Task: estimate the DFT-r2SCAN result for Ni3Ti-type TiPt3 (wavelength: 633, thickness: 10).
Answer: minimum plasma energy over polarizations 1.52 eV, middle principal plasma frequency normalised by the highest 0.79, reflectance R at λ = 633 nm 60 %, plasmonic quality factor −ε_1/ε_2 at 633 nm 0.00, CIELAB lightness 82 and CIELAB a* 1

Q: What does DFT-r2SCAN give for hexagonal TlIrO3 in P63/mmc, no. 194 (wavelength: 633, thickness: 10)?
A: The minimum plasma energy over polarizations is 1.85 eV, the photon-energy span of the optically clear window above the lowest-lying plasmon mode is 0.91 eV, the reflectance R at λ = 633 nm is 15 %, the plasmonic quality factor −ε_1/ε_2 at 633 nm is 0.00, the CIELAB lightness is 47 and the CIELAB a* is 1.

Task: estimate the DFT-r2SCAN result for rhombohedral LiZrS2 in R-3m, no. 166.
Answer: minimum plasma energy over polarizations 1.70 eV, solar absorptance α_s (flat surface) 58 %, plasmonic quality factor −ε_1/ε_2 at 633 nm 0.00, reflectance R at λ = 633 nm 8 %, luminous transmittance in daylight (10 nm film) 91 % and reflectance difference between polarizations at 633 nm 19 points

Q: What does DFT-r2SCAN give for cubic PdAl2 in Fm-3m, no. 225?
A: The minimum plasma energy over polarizations is 8.53 eV, the solar absorptance α_s (flat surface) is 17 %, the plasmonic quality factor −ε_1/ε_2 at 633 nm is 5.09, the reflectance R at λ = 633 nm is 91 %, the luminous transmittance in daylight (10 nm film) is 60 % and the reflectance difference between polarizations at 633 nm is 0 points.

Q: What does DFT-PBEsol give for cubic TlBa2TeO6 in Fm-3m, no. 225 (wavelength: 633, thickness: 200)?
A: The minimum plasma energy over polarizations is 3.31 eV, the photon-energy span of the optically clear window above the lowest-lying plasmon mode is 0.01 eV, the reflectance R at λ = 633 nm is 6 %, the plasmonic quality factor −ε_1/ε_2 at 633 nm is 0.00, the CIELAB lightness is 32 and the CIELAB a* is -1.

Q: What does DFT-r2SCAN give for trigonal ThAl2C2 in P-3m1, no. 164?
A: The minimum plasma energy over polarizations is 1.76 eV, the solar absorptance α_s (flat surface) is 51 %, the plasmonic quality factor −ε_1/ε_2 at 633 nm is 0.00, the reflectance R at λ = 633 nm is 31 % and the luminous transmittance in daylight (10 nm film) is 37 %.

Task: estimate the DFT-r2SCAN result for tetragonal Li6AlSn in P4/mmm, no. 123.
Answer: minimum plasma energy over polarizations 5.32 eV, solar absorptance α_s (flat surface) 30 %, plasmonic quality factor −ε_1/ε_2 at 800 nm 3.96, reflectance R at λ = 800 nm 89 %, luminous transmittance in daylight (10 nm film) 82 % and reflectance difference between polarizations at 800 nm 2 points

Q: What does DFT-r2SCAN give for hexagonal HgTaS2 in P-6m2, no. 187?
A: The minimum plasma energy over polarizations is 0.95 eV, the solar absorptance α_s (flat surface) is 63 %, the plasmonic quality factor −ε_1/ε_2 at 633 nm is 0.00, the reflectance R at λ = 633 nm is 35 % and the luminous transmittance in daylight (10 nm film) is 42 %.

Task: estimate the r2SCAN+rVV10 result for BaHg in Pm-3m.
Answer: minimum plasma energy over polarizations 5.13 eV, solar absorptance α_s (flat surface) 33 %, plasmonic quality factor −ε_1/ε_2 at 633 nm 0.60, reflectance R at λ = 633 nm 61 %, luminous transmittance in daylight (10 nm film) 36 % and reflectance difference between polarizations at 633 nm 0 points

Q: What does r2SCAN+rVV10 give for orthorhombic NaBe2As2 in Pnma, no. 62?
A: The minimum plasma energy over polarizations is 1.88 eV, the solar absorptance α_s (flat surface) is 57 %, the plasmonic quality factor −ε_1/ε_2 at 633 nm is 0.19, the reflectance R at λ = 633 nm is 39 %, the luminous transmittance in daylight (10 nm film) is 73 % and the reflectance difference between polarizations at 633 nm is 42 points.

Q: What does r2SCAN+rVV10 give for orthorhombic CaIn2Te3 in Immm, no. 71?
A: The minimum plasma energy over polarizations is 2.98 eV, the solar absorptance α_s (flat surface) is 58 %, the plasmonic quality factor −ε_1/ε_2 at 1064 nm is 0.68, the reflectance R at λ = 1064 nm is 43 %, the luminous transmittance in daylight (10 nm film) is 37 % and the reflectance difference between polarizations at 1064 nm is 83 points.

Task: estimate the DFT-r2SCAN result for tetragonal BaIn2P in P4/nmm, no. 129 (wavelength: 633, thickness: 10).
Answer: minimum plasma energy over polarizations 1.91 eV, middle principal plasma frequency normalised by the highest 1, reflectance R at λ = 633 nm 44 %, plasmonic quality factor −ε_1/ε_2 at 633 nm 0.00, CIELAB lightness 72 and CIELAB a* -1

Task: estimate the r2SCAN+rVV10 result for trigonal Lu3Br8 in P-3m1, no. 164 (wavelength: 633, thickness: 10).
Answer: minimum plasma energy over polarizations 0.09 eV, photon-energy span of the optically clear window above the lowest-lying plasmon mode 0.34 eV, reflectance R at λ = 633 nm 7 %, plasmonic quality factor −ε_1/ε_2 at 633 nm 0.00, CIELAB lightness 35 and CIELAB a* -2

Q: What does DFT-PBEsol give for MgPd2Pb in Fm-3m (wavelength: 633, thickness: 10)?
A: The minimum plasma energy over polarizations is 6.30 eV, the middle principal plasma frequency normalised by the highest is 1, the reflectance R at λ = 633 nm is 33 %, the plasmonic quality factor −ε_1/ε_2 at 633 nm is 0.00, the CIELAB lightness is 67 and the CIELAB a* is -2.

Q: What does r2SCAN+rVV10 give for orthorhombic CsTlC4 in Immm, no. 71?
A: The minimum plasma energy over polarizations is 0.50 eV, the solar absorptance α_s (flat surface) is 42 %, the plasmonic quality factor −ε_1/ε_2 at 633 nm is 1.28, the reflectance R at λ = 633 nm is 66 % and the reflectance difference between polarizations at 633 nm is 57 points.

Task: estimate the DFT-PBEsol result for tetragonal Na2Au in I4/mcm, no. 140 (wavelength: 633, thickness: 10).
Answer: minimum plasma energy over polarizations 4.40 eV, reflectance R at λ = 633 nm 80 %, plasmonic quality factor −ε_1/ε_2 at 633 nm 3.00, CIELAB lightness 89, CIELAB a* -1 and yellowness (b*) 13

Q: What does DFT-PBEsol give for tetragonal CaTe3 in P4/mmm, no. 123 (wavelength: 633, thickness: 10)?
A: The minimum plasma energy over polarizations is 7.46 eV, the reflectance R at λ = 633 nm is 89 %, the plasmonic quality factor −ε_1/ε_2 at 633 nm is 5.10, the CIELAB lightness is 90, the CIELAB a* is -1 and the yellowness (b*) is 34.

Q: What does r2SCAN+rVV10 give for hexagonal Ca2PtAuAs2 in P-6m2, no. 187 (wavelength: 633, thickness: 10)?
A: The minimum plasma energy over polarizations is 1.01 eV, the reflectance R at λ = 633 nm is 41 %, the plasmonic quality factor −ε_1/ε_2 at 633 nm is 0.00, the CIELAB lightness is 70, the CIELAB a* is 0.00 and the yellowness (b*) is 6.

Task: estimate the DFT-r2SCAN result for tetragonal Sr2TiNbO5S in P4mm, no. 99.
Answer: minimum plasma energy over polarizations 2.78 eV, solar absorptance α_s (flat surface) 70 %, plasmonic quality factor −ε_1/ε_2 at 633 nm 0.00, reflectance R at λ = 633 nm 7 %, luminous transmittance in daylight (10 nm film) 93 % and reflectance difference between polarizations at 633 nm 4 points

Q: What does DFT-r2SCAN give for tetragonal CaLuSe2 in I41/amd, no. 141?
A: The minimum plasma energy over polarizations is 4.00 eV, the solar absorptance α_s (flat surface) is 51 %, the plasmonic quality factor −ε_1/ε_2 at 633 nm is 0.04, the reflectance R at λ = 633 nm is 18 % and the T_vis (10 nm film) is 85 %.

Task: estimate the r2SCAN+rVV10 result for CsCu4S3 in P4/mmm.
Answer: minimum plasma energy over polarizations 0.68 eV, solar absorptance α_s (flat surface) 77 %, plasmonic quality factor −ε_1/ε_2 at 633 nm 0.00 and reflectance R at λ = 633 nm 16 %

Q: What does DFT-PBEsol give for Li3BaCd2 in P6/mmm (wavelength: 555, thickness: 10)?
A: The minimum plasma energy over polarizations is 3.78 eV, the middle principal plasma frequency normalised by the highest is 0.79, the photon-energy span of the optically clear window above the lowest-lying plasmon mode is 0.00 eV, the reflectance R at λ = 555 nm is 69 %, the plasmonic quality factor −ε_1/ε_2 at 555 nm is 0.99 and the CIELAB lightness is 87.

Q: What does DFT-r2SCAN give for rhombohedral TlMgTa2O6 in R3, no. 146 (wavelength: 633, thickness: 200)?
A: The minimum plasma energy over polarizations is 1.45 eV, the middle principal plasma frequency normalised by the highest is 0.86, the reflectance R at λ = 633 nm is 8 %, the plasmonic quality factor −ε_1/ε_2 at 633 nm is 0.00, the CIELAB lightness is 37 and the CIELAB a* is 0.00.

Q: What does DFT-PBE give for trigonal AcSiBr in P-3m1, no. 164 (wavelength: 633, thickness: 10)?
A: The minimum plasma energy over polarizations is 0.14 eV, the reflectance R at λ = 633 nm is 42 %, the plasmonic quality factor −ε_1/ε_2 at 633 nm is 0.00, the CIELAB lightness is 68, the CIELAB a* is 0.00 and the yellowness (b*) is 11.